Simulation summary

Within r2SCAN+rVV10, Mn2AlSi (P4/mmm) is found to have a density of states within about 0.4 eV of the Fermi energy of 0.673 states/eV per atom, a spin polarisation in the vicinity of the Fermi level of -71.66 % and a largest single-site spin moment (m_max) of 1.442 μB.
Within SOGGA, the point defect Si_C (6-fold site) in UCrC2 (Pnma) (1 of 16 replaced) is found to have a density of states within about 0.4 eV of the Fermi energy of 1.054 states/eV per atom.
HfTaNbTe6 (Cm) was studied in SOGGA, where its density of states within about 0.4 eV of the Fermi energy equals 0.553 states/eV per atom.
Cd substituting for Mg (next to 4 In and 8 Mg) in Mg6InAl (P4/mmm) (1 in 24) was studied in DFT-HSE06, where its density of states within about 0.4 eV of the Fermi energy equals 0.361 states/eV per atom.
Within r2SCAN-L, the point defect Sn_In in Sc3Rh2In3 (P-62m) (1 of 9 replaced) is found to have a density of states within about 0.4 eV of the Fermi energy of 0.610 states/eV per atom.
Ag5RhCo6Al4 (Fmm2) was studied in DFT-r2SCAN (remark: doubtful: it relaxed to a cell whose proportions differ from the given one's by over 8%), where its density of states within about 0.4 eV of the Fermi energy equals 0.524 states/eV per atom, its spin polarisation in the vicinity of the Fermi level equals -33.44 % and its largest single-site spin moment (m_max) equals 1.982 μB.
The point defect Ta_Nb in NbRh2Pt (P4/mmm) (1 of 8 replaced) was studied in r2SCAN+SOC, where its density of states within about 0.4 eV of the Fermi energy equals 0.555 states/eV per atom.
A neutral H interstitial in La2Ir4Sn3Ge (P-4m2) (30-atom cell) was studied in TASK, where its density of states within about 0.4 eV of the Fermi energy equals 0.407 states/eV per atom.
Within DFT-PBEsol, Pd2SnP (Pnma) is found to have a density of states within about 0.4 eV of the Fermi energy of 0.304 states/eV per atom.
Within DFT-PBEsol, Si substituting for B (site 3 of 5) in GaB5P6 (P1) (1 in 10) (remark: doubtful: it relaxed to a cell whose proportions differ from the given one's by over 8%) is found to have a density of states within about 0.4 eV of the Fermi energy of 0.133 states/eV per atom.
Within SOGGA, the point defect Al_Co in Co3N (P6322) (1 of 18 replaced) is found to have a density of states within about 0.4 eV of the Fermi energy of 1.194 states/eV per atom, a spin polarisation in the vicinity of the Fermi level of -47.60 %, a net spin magnetization integrated over the cell of 14.36 μB and a largest single-site spin moment (m_max) of 1.100 μB.
Ca2Ir4ZnGe3 (C222) was studied in r2SCAN+D3(BJ)-ATM, where its density of states within about 0.4 eV of the Fermi energy equals 0.352 states/eV per atom.
Sc4IrAl3 (Pmmm) was studied in DFT-r2SCAN, where its density of states within about 0.4 eV of the Fermi energy equals 0.379 states/eV per atom.
Within DFT-PBEsol, Th2Zn17-type Y2Fe17N3 is found to have a density of states within about 0.4 eV of the Fermi energy of 0.975 states/eV per atom, a spin polarisation in the vicinity of the Fermi level of -9.21 % and a largest single-site spin moment (m_max) of 2.525 μB.
The point defect C_i^{0} in RhCo3 (P63/mmc) (supercell of 24 atoms) was studied in r2SCAN+rVV10, where its density of states within about 0.4 eV of the Fermi energy equals 0.765 states/eV per atom, its spin polarisation in the vicinity of the Fermi level equals -58.57 % and its largest single-site spin moment (m_max) equals 2.028 μB.
Within vdW-DF2, ZrCoZn (P21/m) is found to have a density of states within about 0.4 eV of the Fermi energy of 0.645 states/eV per atom.
Within DFT-PBEsol, O substituting for C in YCoC (P42/mmc) (1 in 8) is found to have a density of states within about 0.4 eV of the Fermi energy of 0.668 states/eV per atom and a largest single-site spin moment (m_max) of 0.000 μB.
A neutral W vacancy (site 1 of 3) in W3VS4Se4 (Cm) (24-atom cell) was studied in HSE06+D3(BJ) (remark: doubtful: the cells may be in different spin or electronic states, so their differences needn't come from the stated change), where its density of states within about 0.4 eV of the Fermi energy equals 0.247 states/eV per atom.
Within SCAN, Pd3Pb2Te2 (Pmmn) is found to have a density of states within about 0.4 eV of the Fermi energy of 0.310 states/eV per atom.
Within DFT-HSE06, TaV2Ni (Ama2) is found to have a density of states within about 0.4 eV of the Fermi energy of 0.828 states/eV per atom.
Within optB88-vdW, the point defect Pd_V in Y2V2O7 (Fd-3m) (1 of 8 replaced) is found to have a density of states within about 0.4 eV of the Fermi energy of 0.410 states/eV per atom, a spin polarisation in the vicinity of the Fermi level of 84.24 %, a net spin magnetization integrated over the cell of 6.919 μB and a largest single-site spin moment (m_max) of 0.976 μB.
Ni substituting for Pt (next to 3 Co, 3 Cu and 6 Pt) in Co2Pt2Cu3 (R3m) (12.5% Ni) was studied in GAM, where its density of states within about 0.4 eV of the Fermi energy equals 0.937 states/eV per atom, its spin polarisation in the vicinity of the Fermi level equals -61.11 %, its net spin magnetization integrated over the cell equals 16.5 μB and its largest single-site spin moment (m_max) equals 1.996 μB.
Mn3SnN (Pm-3m) was studied in AM05, where its density of states within about 0.4 eV of the Fermi energy equals 0.966 states/eV per atom, its spin polarisation in the vicinity of the Fermi level equals -23.14 % and its largest single-site spin moment (m_max) equals 0.849 μB. Experiment gives Mn3SnN (T1 tetragonal (c/a > 1)) an ordered moment of 3.5 μB (for Mn, Mn(III) site, approximate, preliminary data, neutron diffraction).
Within WC, the point defect Fe_Pb (site 2 of 2) in PtNiPb2O6 (R3) (1 of 6 replaced) (remark: not the ground state) is found to have a density of states within about 0.4 eV of the Fermi energy of 0.376 states/eV per atom, a spin polarisation in the vicinity of the Fermi level of -25.26 %, a net spin magnetization integrated over the cell of 10.15 μB and a largest single-site spin moment (m_max) of 3.900 μB.
Within DFT-r2SCAN, double perovskite Ba2LiOsO6 is found to have a density of states within about 0.4 eV of the Fermi energy of 0.557 states/eV per atom.
Within rMS-RPBEl, the point defect Se_Pd^{0} (next to 6 Se) in Pd3Se4 (R-3m) (supercell of 28 atoms) is found to have a density of states within about 0.4 eV of the Fermi energy of 0.412 states/eV per atom.
Within DFT-r2SCAN, the point defect Ag_Cu^{0} in Ag8CuIn3 (P3m1) (supercell of 48 atoms) (remark: doubtful: the cells may differ in a second way, such as a distortion that only some of them made, so their differences needn't come from the stated change) is found to have a density of states within about 0.4 eV of the Fermi energy of 0.259 states/eV per atom.
Within DFT-PBEsol, La3ZrO (Pm-3m) is found to have a density of states within about 0.4 eV of the Fermi energy of 1.011 states/eV per atom.
Within r2SCAN+SOC, the point defect Lu_La in La2Zn3Al6 (P31m) (1 of 6 replaced) is found to have a density of states within about 0.4 eV of the Fermi energy of 0.261 states/eV per atom.
The point defect Al_Hf^{0} (6-fold site) in Hf2Al2Si2C5 (R3m) (supercell of 44 atoms) was studied in DFT-PBEsol, where its density of states within about 0.4 eV of the Fermi energy equals 0.152 states/eV per atom.
Within TASK, the point defect Ni_Pt^{0} in PtPdNi2Si2 (P4mm) (supercell of 24 atoms) is found to have a density of states within about 0.4 eV of the Fermi energy of 0.185 states/eV per atom.
Within DFT-r2SCAN, a neutral Cu-on-Ga antisite in AuCu5Ga2 (I4/mmm) (32-atom cell) is found to have a density of states within about 0.4 eV of the Fermi energy of 0.292 states/eV per atom.